First-principles data

Formula & Space group & Method & Magnetic moment [Bohr magnetons per atom] \\
\hline
SnNaRbGeO5 & P2_1/c, no. 14 & r²SCANh & 0.00 \\